Simulation summary

| formula | symmetry | system | method | remark | result |
|---|---|---|---|---|---|
| BaIrIn4 | Pmma | r2SCAN-optimized geometry with lattice parameters b < c < a | LAK | - | ballistic conductance per area (across the (001) plane) 0.198 ×10¹⁵ S/m²; ballistic conductance per area (across the (100) plane) 0.236 ×10¹⁵ S/m²; ballistic conductance per area (across the (010) plane) 0.311 ×10¹⁵ S/m²; ballistic conductance per area (across the (110) plane) 0.304 ×10¹⁵ S/m²; ballistic conductance per area (across the (101) plane) 0.231 ×10¹⁵ S/m²; ballistic conductance per area (across the (011) plane) 0.300 ×10¹⁵ S/m² |
| TaMoN | P4/nmm | - | DFT-r2SCAN | not checked against measurements; the lattice has imaginary phonons at 295 K in one or more functionals | ballistic conductance per area (across the (001) plane) 0.206 ×10¹⁵ S/m²; ballistic conductance per area (across the (100) plane) 0.742 ×10¹⁵ S/m²; ballistic conductance per area (across the (110) plane) 0.650 ×10¹⁵ S/m²; ballistic conductance per area (across the (101) plane) 0.693 ×10¹⁵ S/m²; ballistic conductance per area (across the (111) plane) 0.633 ×10¹⁵ S/m²; ballistic conductance per area (mean over all planes) 0.569 ×10¹⁵ S/m² |
| SrRh2P2 | I4/mmm | relaxed using the r2SCAN functional | r2SCAN + SOC | - | ballistic conductance per area (across the (001) plane) 0.442 ×10¹⁵ S/m²; ballistic conductance per area (across the (100) plane) 0.545 ×10¹⁵ S/m²; ballistic conductance per area (across the (110) plane) 0.580 ×10¹⁵ S/m²; ballistic conductance per area (across the (101) plane) 0.544 ×10¹⁵ S/m²; ballistic conductance per area (across the (111) plane) 0.577 ×10¹⁵ S/m² |
| Hf2Pd2In | P4/mbm | - | TASK | not checked against measurements; the lattice has imaginary phonons at 295 K in one or more functionals | ballistic conductance per area (across the (001) plane) 0.699 ×10¹⁵ S/m²; ballistic conductance per area (across the (100) plane) 0.278 ×10¹⁵ S/m²; ballistic conductance per area (across the (110) plane) 0.256 ×10¹⁵ S/m²; ballistic conductance per area (across the (101) plane) 0.649 ×10¹⁵ S/m²; ballistic conductance per area (across the (111) plane) 0.613 ×10¹⁵ S/m²; ballistic conductance per area (mean over all planes) 0.452 ×10¹⁵ S/m² |
| PdBe12 | I4/mmm | r2SCAN structure | DFT-PBEsol | - | ballistic conductance per area (across the (001) plane) 0.422 ×10¹⁵ S/m²; ballistic conductance per area (across the (100) plane) 0.318 ×10¹⁵ S/m²; ballistic conductance per area (across the (110) plane) 0.300 ×10¹⁵ S/m²; ballistic conductance per area (across the (101) plane) 0.408 ×10¹⁵ S/m²; ballistic conductance per area (across the (111) plane) 0.396 ×10¹⁵ S/m² |
| C15 ZrMo2 | Fd-3m | - | TASK | not checked against measurements | ballistic conductance per area (across the (001) plane) 0.621 ×10¹⁵ S/m²; ballistic conductance per area (across the (110) plane) 0.626 ×10¹⁵ S/m²; ballistic conductance per area (across the (111) plane) 0.609 ×10¹⁵ S/m²; ballistic conductance per area (mean over all planes) 0.624 ×10¹⁵ S/m² |
| Y3Pt2Ga9 | Immm | r2SCAN structure, axes a < b < c | DFT-PBEsol | - | ballistic conductance per area (across the (111) plane) 0.414 ×10¹⁵ S/m² |
| W3Ni2N | P4_132 | relaxed using the r2SCAN functional | LAK | - | ballistic conductance per area (across the (001) plane) 0.192 ×10¹⁵ S/m²; ballistic conductance per area (across the (110) plane) 0.184 ×10¹⁵ S/m²; ballistic conductance per area (across the (111) plane) 0.186 ×10¹⁵ S/m² |
| PdSn4 | Ccce | crystal structure from r2SCAN, cell edges c, a, b in order of increasing length | DFT-r2SCAN | - | ballistic conductance per area (across the (111) plane) 0.396 ×10¹⁵ S/m² |
| C11b WSi2 | - | - | DFT-HSE06 | not checked against measurements | ballistic conductance per area (across the (001) plane) 0.119 ×10¹⁵ S/m²; ballistic conductance per area (across the (100) plane) 0.120 ×10¹⁵ S/m²; ballistic conductance per area (across the (110) plane) 0.124 ×10¹⁵ S/m²; ballistic conductance per area (across the (101) plane) 0.134 ×10¹⁵ S/m²; ballistic conductance per area (across the (111) plane) 0.129 ×10¹⁵ S/m²; ballistic conductance per area (mean over all planes) 0.133 ×10¹⁵ S/m² |
| FeB-type TiSi | - | - | DFT-PBEsol | not checked against measurements | ballistic conductance per area (across the (111) plane) 0.253 ×10¹⁵ S/m²; ballistic conductance per area (mean over all planes) 0.251 ×10¹⁵ S/m² |
| In3Te4 | R-3m | r2SCAN structure | DFT-PBEsol | without dispersion, so weakly bound layers or chains may lie too far apart | ballistic conductance per area (across the (0001) plane) 0.0892 ×10¹⁵ S/m²; ballistic conductance per area (across the (10-10) plane) 0.225 ×10¹⁵ S/m²; ballistic conductance per area (across the (11-20) plane) 0.222 ×10¹⁵ S/m²; ballistic conductance per area (across the (10-11) plane) 0.224 ×10¹⁵ S/m² |
| Y5Pd2In4 | Pbam | crystal structure from r2SCAN, cell edges c, a, b in order of increasing length | DFT-r2SCAN | - | ballistic conductance per area (across the (001) plane) 0.400 ×10¹⁵ S/m²; ballistic conductance per area (across the (100) plane) 0.264 ×10¹⁵ S/m²; ballistic conductance per area (across the (010) plane) 0.193 ×10¹⁵ S/m²; ballistic conductance per area (across the (110) plane) 0.256 ×10¹⁵ S/m²; ballistic conductance per area (across the (101) plane) 0.400 ×10¹⁵ S/m²; ballistic conductance per area (across the (011) plane) 0.398 ×10¹⁵ S/m² |
| La3Al | Pm-3m | relaxed using the r2SCAN functional | LAK | the lattice has imaginary phonons at 295 K in one or more functionals | ballistic conductance per area (across the (001) plane) 0.596 ×10¹⁵ S/m²; ballistic conductance per area (across the (110) plane) 0.623 ×10¹⁵ S/m²; ballistic conductance per area (across the (111) plane) 0.629 ×10¹⁵ S/m² |
| Pd5TlP | P4/mmm | relaxed using the r2SCAN functional | LAK | - | ballistic conductance per area (across the (001) plane) 0.276 ×10¹⁵ S/m²; ballistic conductance per area (across the (100) plane) 0.197 ×10¹⁵ S/m²; ballistic conductance per area (across the (110) plane) 0.213 ×10¹⁵ S/m²; ballistic conductance per area (across the (101) plane) 0.218 ×10¹⁵ S/m²; ballistic conductance per area (across the (111) plane) 0.220 ×10¹⁵ S/m² |
| marcasite-type CoSb2 | - | crystal structure from r2SCAN, cell edges c, a, b in order of increasing length | DFT-PBEsol | - | ballistic conductance per area (across the (111) plane) 0.366 ×10¹⁵ S/m² |
| Sr5Al9 | R-3m | relaxed using the r2SCAN functional | r2SCAN + SOC | - | ballistic conductance per area (across the (0001) plane) 0.131 ×10¹⁵ S/m²; ballistic conductance per area (across the (10-10) plane) 0.349 ×10¹⁵ S/m²; ballistic conductance per area (across the (11-20) plane) 0.354 ×10¹⁵ S/m²; ballistic conductance per area (across the (10-11) plane) 0.347 ×10¹⁵ S/m² |
| orthorhombic PtSi | Pnma | - | DFT-r2SCAN | not checked against measurements; the lattice has imaginary phonons at 295 K in one or more functionals | ballistic conductance per area (across the (111) plane) 0.451 ×10¹⁵ S/m²; ballistic conductance per area (mean over all planes) 0.443 ×10¹⁵ S/m² |
| ScNiSn | Pnma | r2SCAN structure, axes b < a < c | LAK | - | ballistic conductance per area (across the (111) plane) 0.451 ×10¹⁵ S/m² |
| Sc5Rh2In4 | Pbam | r2SCAN structure, axes c < a < b | DFT-PBEsol | - | ballistic conductance per area (across the (001) plane) 0.410 ×10¹⁵ S/m²; ballistic conductance per area (across the (100) plane) 0.247 ×10¹⁵ S/m²; ballistic conductance per area (across the (010) plane) 0.235 ×10¹⁵ S/m²; ballistic conductance per area (across the (110) plane) 0.247 ×10¹⁵ S/m²; ballistic conductance per area (across the (101) plane) 0.411 ×10¹⁵ S/m²; ballistic conductance per area (across the (011) plane) 0.410 ×10¹⁵ S/m² |
| BaCuAs | P6_3/mmc | relaxed using the r2SCAN functional | r2SCAN + SOC | without dispersion, so weakly bound layers or chains may lie too far apart; its Fermi surface is small, so slight doping could change this greatly; it has a gap, or nearly one, in some functional, so may be no metal | ballistic conductance per area (across the (0001) plane) 0.0203 ×10¹⁵ S/m²; ballistic conductance per area (across the (10-10) plane) 0.0326 ×10¹⁵ S/m²; ballistic conductance per area (across the (11-20) plane) 0.0326 ×10¹⁵ S/m²; ballistic conductance per area (across the (10-11) plane) 0.0313 ×10¹⁵ S/m² |
| Li2LaTa2O7 | I4/mmm | r2SCAN structure | DFT-PBEsol | - | ballistic conductance per area (across the (001) plane) 0.0120 ×10¹⁵ S/m²; ballistic conductance per area (across the (100) plane) 0.233 ×10¹⁵ S/m²; ballistic conductance per area (across the (110) plane) 0.248 ×10¹⁵ S/m²; ballistic conductance per area (across the (101) plane) 0.228 ×10¹⁵ S/m²; ballistic conductance per area (across the (111) plane) 0.245 ×10¹⁵ S/m² |
| delafossite CoPdO2 | R-3m | relaxed using the r2SCAN functional | LAK | - | ballistic conductance per area (across the (0001) plane) 0.0283 ×10¹⁵ S/m²; ballistic conductance per area (across the (10-10) plane) 0.384 ×10¹⁵ S/m²; ballistic conductance per area (across the (11-20) plane) 0.420 ×10¹⁵ S/m²; ballistic conductance per area (across the (10-11) plane) 0.380 ×10¹⁵ S/m² |
| LaPdCd2 | Cmcm | r2SCAN cell and atomic positions, with b > c > a | r2SCAN + SOC | - | ballistic conductance per area (across the (001) plane) 0.292 ×10¹⁵ S/m²; ballistic conductance per area (across the (100) plane) 0.443 ×10¹⁵ S/m²; ballistic conductance per area (across the (010) plane) 0.214 ×10¹⁵ S/m²; ballistic conductance per area (across the (110) plane) 0.421 ×10¹⁵ S/m²; ballistic conductance per area (across the (101) plane) 0.420 ×10¹⁵ S/m²; ballistic conductance per area (across the (011) plane) 0.276 ×10¹⁵ S/m² |
| InTaSe2 | P-6m2 | relaxed using the r2SCAN functional | LAK | the lattice has imaginary phonons at 295 K in one or more functionals | ballistic conductance per area (across the (0001) plane) 0.220 ×10¹⁵ S/m²; ballistic conductance per area (across the (10-10) plane) 0.369 ×10¹⁵ S/m²; ballistic conductance per area (across the (11-20) plane) 0.367 ×10¹⁵ S/m²; ballistic conductance per area (across the (10-11) plane) 0.372 ×10¹⁵ S/m² |
| SrAg4Sb2 | R-3m | relaxed using the r2SCAN functional | DFT-PBEsol | - | ballistic conductance per area (across the (0001) plane) 0.138 ×10¹⁵ S/m²; ballistic conductance per area (across the (10-10) plane) 0.154 ×10¹⁵ S/m²; ballistic conductance per area (across the (11-20) plane) 0.153 ×10¹⁵ S/m²; ballistic conductance per area (across the (10-11) plane) 0.157 ×10¹⁵ S/m² |
| ScCuGe | P-62m | relaxed using the r2SCAN functional | DFT-PBEsol | - | ballistic conductance per area (across the (0001) plane) 0.199 ×10¹⁵ S/m²; ballistic conductance per area (across the (10-10) plane) 0.117 ×10¹⁵ S/m²; ballistic conductance per area (across the (11-20) plane) 0.113 ×10¹⁵ S/m²; ballistic conductance per area (across the (10-11) plane) 0.179 ×10¹⁵ S/m² |
| shandite-type Pd3Pb2Se2 | - | relaxed using the r2SCAN functional | r2SCAN + SOC | - | ballistic conductance per area (across the (0001) plane) 0.207 ×10¹⁵ S/m²; ballistic conductance per area (across the (10-10) plane) 0.183 ×10¹⁵ S/m²; ballistic conductance per area (across the (11-20) plane) 0.180 ×10¹⁵ S/m²; ballistic conductance per area (across the (10-11) plane) 0.188 ×10¹⁵ S/m² |
| ZrNiAl-type LaPdSn | - | relaxed using the r2SCAN functional | DFT-PBEsol | - | ballistic conductance per area (across the (0001) plane) 0.228 ×10¹⁵ S/m²; ballistic conductance per area (across the (10-10) plane) 0.114 ×10¹⁵ S/m²; ballistic conductance per area (across the (11-20) plane) 0.115 ×10¹⁵ S/m²; ballistic conductance per area (across the (10-11) plane) 0.217 ×10¹⁵ S/m² |
| hexagonal Ti5Si3 | - | - | LAK | not checked against measurements | ballistic conductance per area (across the (0001) plane) 0.401 ×10¹⁵ S/m²; ballistic conductance per area (across the (10-10) plane) 0.279 ×10¹⁵ S/m²; ballistic conductance per area (across the (11-20) plane) 0.276 ×10¹⁵ S/m²; ballistic conductance per area (across the (10-11) plane) 0.377 ×10¹⁵ S/m²; ballistic conductance per area (mean over all planes) 0.340 ×10¹⁵ S/m² |
| Ti3Rh2In3 | P-62m | relaxed using the r2SCAN functional | DFT-PBEsol | - | ballistic conductance per area (across the (0001) plane) 0.393 ×10¹⁵ S/m²; ballistic conductance per area (across the (10-10) plane) 0.221 ×10¹⁵ S/m²; ballistic conductance per area (across the (11-20) plane) 0.218 ×10¹⁵ S/m²; ballistic conductance per area (across the (10-11) plane) 0.368 ×10¹⁵ S/m² |
| LuOs2Si2 | I4/mmm | - | DFT-r2SCAN | not checked against measurements | ballistic conductance per area (across the (001) plane) 0.689 ×10¹⁵ S/m²; ballistic conductance per area (across the (100) plane) 0.596 ×10¹⁵ S/m²; ballistic conductance per area (across the (110) plane) 0.565 ×10¹⁵ S/m²; ballistic conductance per area (across the (101) plane) 0.621 ×10¹⁵ S/m²; ballistic conductance per area (across the (111) plane) 0.574 ×10¹⁵ S/m²; ballistic conductance per area (mean over all planes) 0.633 ×10¹⁵ S/m² |